| Formula | Symmetry | System | Theory | Result |
|---|---|---|---|---|
| Ge5 Nb2 Si1 Ta1 | C2 | (001)-plane biaxial strain: +2.4% | OFR2 | near-Fermi-level density of states (DOS, window half-width ≈ 0.2 eV) 0.376 states/eV per atom |
| C6H18Si2Te | C2/c | - | PBEsol+D3(BJ) | calculated E_g (direct) 4.129 eV |